Simulation summary

formula, symmetry, theory, result
MnAmSe3, Cmcm, DFT (r2SCAN), occupation n_3d per Mn atom 5.3; Mn 3d-band center vs. E_F (occupied states) -3.46 eV; occupation n_6d per Am atom 2.0; occupation n_5f per Am atom 6.5; Am 5f-band center vs. E_F (occupied states) -0.59 eV; occupation n_4p per Se atom 4.5
orthorhombic Ta12Sn3Bi, #47, DFT (r2SCAN), occupation n_5d per Ta atom 4.1; Ta 5d-band center vs. E_F (occupied states) -1.89 eV; occupation n_5s per Sn atom 1.2; Sn 5s-band center vs. E_F (occupied states) -8.61 eV; occupation n_5p per Sn atom 3.0; Sn 5p-band center vs. E_F (occupied states) -3.57 eV
KCaAl2F9, C2221, DFT (r2SCAN), occupation n_3p per K atom 6.0; band center ε_3p − E_VBM of occupied K states -8.99 eV; occupation n_3p per Al atom 0.5; band center ε_3p − E_VBM of occupied Al states -3.18 eV; occupation n_2p per F atom 5.7; band center ε_2p − E_VBM of occupied F states -1.58 eV
tetragonal TlAgFeBr4, #82, r2SCAN+U+rVV10, occupation n_6s per Tl atom 2.0; band center ε_6s − E_VBM of occupied Tl states -3.78 eV; occupation n_6p per Tl atom 0.8; occupation n_4d per Ag atom 9.9; band center ε_4d − E_VBM of occupied Ag states -2.14 eV; occupation n_3d per Fe atom 6.2
cubic Zr4Rh2N, #227, DFT (r2SCAN), occupation n_4d per Zr atom 2.8; Zr 4d-band center vs. E_F (occupied states) -2.48 eV; occupation n_4d per Rh atom 8.3; Rh 4d-band center vs. E_F (occupied states) -2.93 eV; occupation n_2p per N atom 4.1; N 2p-band center vs. E_F (occupied states) -4.69 eV
Tl5LaSe4, C2/m, r2SCAN+rVV10, occupation n_6s per Tl atom 1.7; band center ε_6s − E_VBM of occupied Tl states -4.95 eV; occupation n_6p per Tl atom 1.1; occupation n_5d per La atom 1.8; occupation n_4f per La atom 0.2; band center ε_4f − E_VBM of occupied La states -1.27 eV
orthorhombic Ba2Pd3As3, #71, DFT (r2SCAN), occupation n_4p per As atom 3.9; As 4p-band center vs. E_F (occupied states) -3.10 eV
hexagonal Hf3NiPt2Zn3, #189, DFT (r2SCAN), occupation n_3d per Zn atom 9.9; Zn 3d-band center vs. E_F (occupied states) -7.29 eV
ScZr2Au6, C2/m, DFT (r2SCAN), occupation n_3d per Sc atom 1.8; Sc 3d-band center vs. E_F (occupied states) -2.96 eV; occupation n_4d per Zr atom 3.1; Zr 4d-band center vs. E_F (occupied states) -2.79 eV; occupation n_5d per Au atom 9.6; Au 5d-band center vs. E_F (occupied states) -5.17 eV
Ce3Cr2N6, I4/mmm, DFT (r2SCAN), occupation n_5d per Ce atom 1.6; Ce 5d-band center vs. E_F (occupied states) -3.71 eV; occupation n_4f per Ce atom 1.0; Ce 4f-band center vs. E_F (occupied states) -1.54 eV; occupation n_3d per Cr atom 4.3; Cr 3d-band center vs. E_F (occupied states) -3.12 eV
triclinic C12H8Cl2N2O5, #2, r2SCAN+rVV10, occupation n_2p per N atom 2.7; band center ε_2p − E_VBM of occupied N states -6.09 eV; occupation n_3p per Cl atom 5.0; band center ε_3p − E_VBM of occupied Cl states -3.46 eV
tetragonal Sr2AgZn4Ga3, #115, DFT (r2SCAN), occupation n_4d per Ag atom 9.8; Ag 4d-band center vs. E_F (occupied states) -5.17 eV; occupation n_3d per Zn atom 10; Zn 3d-band center vs. E_F (occupied states) -7.47 eV; occupation n_4s per Ga atom 1.6; Ga 4s-band center vs. E_F (occupied states) -6.24 eV